Computed values

compound; symmetry; functional; result
Au2AgCsSe2; P-1; r2SCAN; "mass per unit volume 6.808 g/cm³; average nearest-neighbor distance 2.668 angstrom"
ZrS2O6; P-3m1; r²SCAN+D3(BJ); "mass per unit volume 3.187 g/cm³; average nearest-neighbor distance 1.584 angstrom; unit cell dimension a 5.332 angstrom; c-axis length 5.321 angstrom; S-site bond length averaged over the 3 nearest neighbours 1.523 angstrom"